Simulation summary

La on Zn's site in MgZn7Se8 (F-43m) (an ordered alloy, on the 4b site with 4 Se neighbours at a mean 2.47 Å) was studied in HSE06, where its La–Se nearest-neighbour bond length for charge +1 equals 2.80 Å and its distance of the La atom from the lattice site, charge +1 equals 0.62 Å.